Calculated properties

When FeIr4Al5 intermetallic (space group No. 123) is calculated with r²SCAN, the E_f is -0.9 eV per atom.
We ran r²SCAN+rVV10 on palladium rhodium telluride (PdRh2Te6) (space group No. 12) and found that its E_f is -0.4 eV per atom.
We ran r²SCAN on Rh5Zn4Sn intermetallic (space group No. 123) and found that its E_f is -0.5 eV per atom.
We ran r²SCAN on Sc2NiGa8 intermetallic (space group No. 123) and found that its E_f is -0.5 eV per atom.